crystal	symmetry	case	method	result
ZrV2N	Cmmm	-	WC	average DOS within approximately ±0.2 eV of the Fermi level 1.069 states/eV per atom; Fermi-surface average of v$_{F}$ 2.082 10⁵ m/s
W$_{8}$V	I4/mmm	+3.6% shear strain between [100] and [001]	r2SCAN	average DOS within approximately ±0.2 eV of the Fermi level 0.371 states/eV per atom; E$_{strain}$ 8.587 meV atom⁻¹; tangential stress 4.905 GPa
RuW$_{4}$Nb$_{2}$Ta	R$\bar{3}$m	-	HSE06	average DOS within approximately ±0.2 eV of the Fermi level 0.375 states/eV per atom; isotropic shear modulus μ (Hill approximation) 126.1 GPa; VRH-averaged elastic modulus E 328.2 GPa; single-crystal elastic constant C11 433.9 GPa; single-crystal elastic constant C12 190.6 GPa; single-crystal elastic constant C13 194.5 GPa
ZrSc$_{2}$Cd	P4/mmm	+2.25% biaxial strain in the (001) plane, other dimensions held	N12	average DOS within approximately ±0.2 eV of the Fermi level 1.112 states/eV per atom; Fermi-surface average of v$_{F}$ 2.133 10⁵ m/s; E$_{strain}$ 9.550 meV atom⁻¹; mean in-plane normal stress in the tension-positive convention 3.212 GPa